First-principles data

With MACE-MPA-0+D3(BJ) (machine-learned potential), we obtain for rhombohedral In<sub>3</sub>GaP<sub>3</sub>As (space group No. 160) (+2% biaxial strain in the (0001) plane, other dimensions held) a strain energy E<sub>s</sub> of 9.675 meV atom⁻¹ and an average in-plane normal stress (+ tensile, − compressive) of 2.945 GPa.

Calculations on orthorhombic W<sub>2</sub>IrCo<sub>5</sub> (space group No. 38) (on the lattice of Ta2IrCo5) with DFT-PBEsol yield a calculated electronic band gap of 0.00 eV.

With DFT-PBE, we obtain for orthorhombic In<sub>8</sub>AsPSb<sub>6</sub> (space group No. 44) a cell volume per atom of 34.3 Å³/atom.

With DFT-PBE, we obtain for trigonal InGaAlSb<sub>3</sub> (space group No. 156) a Voigt–Reuss–Hill shear modulus of 23.72 GPa, a Young's modulus (Voigt–Reuss–Hill average) of 60.00 GPa, a single-crystal elastic constant C11 of 77.10 GPa, a single-crystal elastic constant C12 of 27.01 GPa, a single-crystal elastic constant C13 of 22.84 GPa and a single-crystal elastic constant C33 of 83.48 GPa.

Calculations on cubic dicobalt silicide (space group No. 225) with DFT-PBE yield a bulk modulus B<sub>0</sub> of 186 GPa.

With DFT-PBEsol, we obtain for monoclinic LiAgCSe<sub>3</sub> (space group No. 9) a shortest Li–X distance (X in the first shell) of 2.611 angstrom and a longest center-to-vertex distance in the Li coordination polyhedron of 3.061 angstrom.

Calculations on cubic InB<sub>3</sub>P<sub>4</sub> (space group No. 215) with GFN1-xTB (tight binding) yield a single-crystal elastic constant C11 of 174.1 GPa, a single-crystal elastic constant C12 of 85.66 GPa and a single-crystal elastic constant C44 of -15.64 GPa.

With DFT-PBE, we obtain for orthorhombic WMoO<sub>6</sub> (space group No. 65) (remark: doubtful: the gap is so narrow that the bands may be inverted) a directionally averaged hole effective mass (harmonic mean) of 1.987 m_0.